{"formula": "gas-phase reaction TiCp(OiPr)3 → TiCp(OiPr)2 + OiPr", "xc": "a collision-limit estimate on PBE0-D3(BJ)", "remark": "not checked against measurements", "log₁₀ of the upper-bound high-pressure-limit rate coefficient in s⁻¹ at 200 °C": -17.6, "log₁₀ of the upper-bound high-pressure-limit rate coefficient in s⁻¹ at 300 °C": -11.0, "log₁₀ of the upper-bound high-pressure-limit rate coefficient in s⁻¹ at 400 °C": -6.4}
{"formula": "gas-phase reaction BiH2(NHtBu) → BiH2 + NHtBu", "xc": "a collision-limit estimate on PBE0-D3(BJ)", "remark": "not checked against measurements", "log₁₀ of the upper-bound high-pressure-limit rate coefficient in s⁻¹ at 200 °C": -1.4, "log₁₀ of the upper-bound high-pressure-limit rate coefficient in s⁻¹ at 300 °C": 2.1, "log₁₀ of the upper-bound high-pressure-limit rate coefficient in s⁻¹ at 400 °C": 4.6}
{"formula": "gas-phase reaction ZrFCl3 → ZrCl3 + F", "xc": "a collision-limit estimate on ωB97M(2)//PBE0-D3(BJ)", "remark": "not checked against measurements", "log₁₀ of the upper-bound high-pressure-limit rate coefficient in s⁻¹ at 200 °C": -52.4, "log₁₀ of the upper-bound high-pressure-limit rate coefficient in s⁻¹ at 300 °C": -40.3, "log₁₀ of the upper-bound high-pressure-limit rate coefficient in s⁻¹ at 400 °C": -31.9}
{"formula": "gas-phase reaction PtBr → Pt + Br", "xc": "a collision-limit estimate on r2SCAN-D4//PBE0-D3(BJ)", "remark": "not checked against measurements; spin-orbit coupling is treated only roughly; a ground state's spin is unsure; the program warned about an electronic state", "log₁₀ of the upper-bound high-pressure-limit rate coefficient in s⁻¹ at 200 °C": -16.2, "log₁₀ of the upper-bound high-pressure-limit rate coefficient in s⁻¹ at 300 °C": -10.8, "log₁₀ of the upper-bound high-pressure-limit rate coefficient in s⁻¹ at 400 °C": -7.0}
{"formula": "gas-phase reaction HfMe4 → HfMe3 + Me", "xc": "a collision-limit estimate on PBE0-D3(BJ)", "remark": "not checked against measurements", "log₁₀ of the upper-bound high-pressure-limit rate coefficient in s⁻¹ at 200 °C": -18.1, "log₁₀ of the upper-bound high-pressure-limit rate coefficient in s⁻¹ at 300 °C": -11.7, "log₁₀ of the upper-bound high-pressure-limit rate coefficient in s⁻¹ at 400 °C": -7.2}
{"formula": "gas-phase reaction Sc(allyl)3 → Sc(allyl)2 + allyl", "xc": "a collision-limit estimate on r2SCAN-D4//PBE0-D3(BJ)", "remark": "not checked against measurements", "log₁₀ of the upper-bound high-pressure-limit rate coefficient in s⁻¹ at 200 °C": -10.9, "log₁₀ of the upper-bound high-pressure-limit rate coefficient in s⁻¹ at 300 °C": -5.7, "log₁₀ of the upper-bound high-pressure-limit rate coefficient in s⁻¹ at 400 °C": -2.0}
{"formula": "gas-phase reaction PMe2(iPr) → PMe2 + iPr", "xc": "a collision-limit estimate on ωB97M-V//PBE0-D3(BJ)", "remark": "not checked against measurements", "log₁₀ of the upper-bound high-pressure-limit rate coefficient in s⁻¹ at 200 °C": -11.8, "log₁₀ of the upper-bound high-pressure-limit rate coefficient in s⁻¹ at 300 °C": -6.2, "log₁₀ of the upper-bound high-pressure-limit rate coefficient in s⁻¹ at 400 °C": -2.3}
{"formula": "gas-phase reaction GeCl2(OH)2 → GeCl(OH)2 + Cl", "xc": "a collision-limit estimate on PBE0-D3(BJ)", "remark": "not checked against measurements", "log₁₀ of the upper-bound high-pressure-limit rate coefficient in s⁻¹ at 200 °C": -25.2, "log₁₀ of the upper-bound high-pressure-limit rate coefficient in s⁻¹ at 300 °C": -17.9, "log₁₀ of the upper-bound high-pressure-limit rate coefficient in s⁻¹ at 400 °C": -12.7}
{"formula": "gas-phase reaction Ru(CO)4(py) → Ru(CO)3(py) + CO", "case": "py: pyridine", "xc": "a collision-limit estimate on ωB97M(2)//PBE0-D3(BJ)", "remark": "not checked against measurements", "log₁₀ of the upper-bound high-pressure-limit rate coefficient in s⁻¹ at 200 °C": 5.1, "log₁₀ of the upper-bound high-pressure-limit rate coefficient in s⁻¹ at 300 °C": 7.3, "log₁₀ of the upper-bound high-pressure-limit rate coefficient in s⁻¹ at 400 °C": 8.8}
{"formula": "gas-phase reaction SnCl2(NMe2)2 → SnCl2(NMe2) + NMe2", "xc": "a collision-limit estimate on ωB97M-V//PBE0-D3(BJ)", "remark": "not checked against measurements", "log₁₀ of the upper-bound high-pressure-limit rate coefficient in s⁻¹ at 200 °C": -2.9, "log₁₀ of the upper-bound high-pressure-limit rate coefficient in s⁻¹ at 300 °C": 1.2, "log₁₀ of the upper-bound high-pressure-limit rate coefficient in s⁻¹ at 400 °C": 4.1}
{"formula": "the gas-phase reaction Mg(hmds)2 → Mg(hmds) + hmds", "case": "hmds: bis(trimethylsilyl)amido", "xc": "a collision-limit estimate on r2SCAN-D4//PBE0-D3(BJ)", "remark": "not checked against measurements", "log₁₀ of the upper-bound high-pressure-limit rate coefficient in s⁻¹ at 200 °C": -23.4, "log₁₀ of the upper-bound high-pressure-limit rate coefficient in s⁻¹ at 300 °C": -15.8, "log₁₀ of the upper-bound high-pressure-limit rate coefficient in s⁻¹ at 400 °C": -10.5}
{"formula": "gas-phase reaction TiF4(NCMe) → TiF4 + MeCN", "case": "NCMe: acetonitrile", "xc": "a collision-limit estimate on PBE0-D3(BJ)", "remark": "not checked against measurements", "log₁₀ of the upper-bound high-pressure-limit rate coefficient in s⁻¹ at 200 °C": 11.7, "log₁₀ of the upper-bound high-pressure-limit rate coefficient in s⁻¹ at 300 °C": 12.6}